Calculated properties

Compound  Symmetry  System  Theory  Nuclear quadrupole coupling constant of ¹¹B [MHz]  Voronoi spin population of the atom [electrons]
cubic boron nitride  #216  Zn incorporated on the B sublattice, charge +1, spin 1, about C3v symmetry, nucleus: B with 4 N at 1.56 to 1.57 Å, 2.8 Å from the atom with the most spin, mean of 3 alike  r2SCAN on HSE06 geometries  -0.09  -0.002